Simulation summary

| Formula | System | Method | Remark | Result |
|---|---|---|---|---|
| amorphous In-Ga-Zn oxide (In:Ga:Zn = 1:1:2) | O atom (bonded to 2 In and 2 Zn; 3.92 Å from the defect) at an O vacancy holding one H (charge -1; as H on metal; the missing O was bonded to 2 Ga and 1 Zn; nearest metals In at 1.8 Å, Zn at 2.1 Å, Ga at 2.7 Å, In at 3.0 Å and Ga at 3.1 Å) | HSE06 on r2SCAN geometries | such values missed their lab check; a learned potential made the glass; it may ionize in a larger cell; metals trap two of the electrons, and in HSE06 such forms are almost never as stable as charge +1 | ¹⁷O QCC (C_Q) 1.04 MHz |
| amorphous In-Ga-Zn oxide (In:Ga:Zn = 2:1:1) | O atom (bonded to 2 In and 1 Ga; 2.76 Å from the defect) at an O vacancy holding one H (charge -1; as H on metal; the missing O was bonded to 3 In and 1 Ga; nearest metals In at 1.8 Å, In at 2.4 Å, Ga at 2.6 Å, In at 3.5 Å and In at 3.6 Å) | HSE06 on r2SCAN geometries | such values missed their lab check; a learned potential made the glass; it may ionize in a larger cell; metals trap two of the electrons, and in HSE06 such forms are almost never as stable as charge +1; includes a lasting rearrangement of the glass | ¹⁷O QCC (C_Q) 4.73 MHz |
| a-InGaZnO4 obtained at a quenching rate of 270 K ps⁻¹ | O atom (bonded to 1 Ga and 2 Zn at 1.81 to 1.99 Å), pristine, quenched model 1 | LAK on r2SCAN geometries | such values missed their lab check; a learned potential made the glass | ¹⁷O QCC (C_Q) 4.67 MHz |
| amorphous form of Ga2O3 | O atom (bonded to 3 Ga at 1.82 to 1.97 Å), pristine, quenched model 3 | r2SCAN with semicore states | such values missed their lab check; a learned potential made the glass | ¹⁷O QCC (C_Q) 5.25 MHz |
| amorphous In-Ga-Zn oxide (In:Ga:Zn = 3:1:1) | O atom (bonded to 4 In; 3.27 Å from the defect) at an O vacancy (charge 0; the missing O was bonded to 3 In; nearest metals In at 1.7 Å, In at 2.0 Å, In at 2.6 Å, Zn at 3.3 Å and In at 3.6 Å) | LAK on r2SCAN geometries | such values missed their lab check; a learned potential made the glass | ¹⁷O QCC (C_Q) -2.28 MHz |
| amorphous 5:1:6 indium-gallium-zinc oxide | O atom (bonded to 1 In, 1 Ga and 1 Zn; 3.28 Å from the defect) at an O vacancy (charge 0; the missing O was bonded to 2 In and 2 Zn; nearest metals In at 1.6 Å, Zn at 1.8 Å, Zn at 2.1 Å, In at 2.3 Å and Ga at 3.7 Å) | LAK on r2SCAN geometries | such values missed their lab check; a learned potential made the glass | ¹⁷O QCC (C_Q) 5.85 MHz |
| amorphous 1:4:1 indium-gallium-zinc oxide | O atom (bonded to 2 In and 2 Ga at 1.95 to 2.29 Å), pristine, quenched model 2 | DFT (r2SCAN) | such values missed their lab check; a learned potential made the glass | ¹⁷O QCC (C_Q) -2.53 MHz; asymmetry ηQ of the quadrupole coupling tensor 0.71 |
| amorphous 4:2:3 indium-gallium-zinc oxide | O atom (bonded to 2 In, 1 Ga and 1 Zn; 3.84 Å from the defect) at interstitial H (charge -1; as H on metal; nearest metals In at 1.7 Å, In at 2.1 Å, Zn at 2.9 Å, Ga at 3.0 Å and In at 3.1 Å) | DFT (r2SCAN) | such values missed their lab check; a learned potential made the glass; usually not the lowest form at this charge | ¹⁷O QCC (C_Q) 2.56 MHz; asymmetry ηQ of the quadrupole coupling tensor 0.61 |
| amorphous 4:1:1 indium-gallium-zinc oxide | O atom (bonded to 4 In; 2.99 Å from the defect) at an O vacancy holding one H (charge -1; as H on metal; the missing O was bonded to 2 In and 1 Ga; nearest metals In at 1.7 Å, In at 1.8 Å, In at 2.1 Å, In at 3.0 Å and In at 3.6 Å) | LAK on r2SCAN geometries | such values missed their lab check; a learned potential made the glass; it may ionize in a larger cell; metals trap two of the electrons, and in HSE06 such forms are almost never as stable as charge +1 | ¹⁷O QCC (C_Q) 1.95 MHz |
| amorphous InGaO_x (In/Ga = 1/1) | O atom (bonded to 3 In and 1 Ga at 1.86 to 2.35 Å), pristine, quenched model 4 | DFT (r2SCAN) | such values missed their lab check; a learned potential made the glass | ¹⁷O QCC (C_Q) 4.00 MHz; asymmetry ηQ of the quadrupole coupling tensor 0.66 |
| amorphous 1:2:1 indium-gallium-zinc oxide | O atom (bonded to 1 In and 2 Zn; 3.10 Å from the defect) at an O vacancy (charge 0; the missing O was bonded to 2 Ga and 1 Zn; nearest metals Zn at 1.6 Å, Ga at 1.6 Å, Ga at 1.6 Å, Ga at 3.1 Å and Ga at 3.3 Å) | LAK on r2SCAN geometries | such values missed their lab check; a learned potential made the glass | ¹⁷O QCC (C_Q) 5.29 MHz |
| amorphous 2:1:2 indium-gallium-zinc oxide | O atom (bonded to 1 In and 3 Zn at 1.95 to 2.40 Å), pristine, quenched model 2 | HSE06 on r2SCAN geometries | such values missed their lab check; a learned potential made the glass | ¹⁷O QCC (C_Q) 2.66 MHz |